crystal  space group  system  theory  remark  DD-RSH-CAM acceptor ionisation energy of the defect, measured from the valence band edge [eV]  deepest defect level from the nearest band edge (DD-RSH-CAM) [eV]
tetragonal BiOS  I4/mmm, #139  potassium atom occupying a bismuth lattice site (K_Bi)  a hydrogen-like model (on r2SCAN+rVV10's band mass)  a hydrogen-like estimate  0.00  0.01
monoclinic Ag2CdSnTe3S  Cm, #8  silver-site vacancy (V_Ag)  the study of a defect in DD-RSH-CAM (with r2SCAN+rVV10's lattice and size correction)  -  0.08  0.08
ZB gallium arsenide  -  gallium antisite on the arsenic site (Ga_As)  the study of a defect in DD-RSH-CAM (with r2SCAN's lattice and size correction)  -  0.69  0.69
wolframite-type scandium tantalate  -  oxygen-site vacancy (V_O)  the study of a defect in DD-RSH-CAM (with r2SCAN's lattice and size correction)  -  5.97  2.54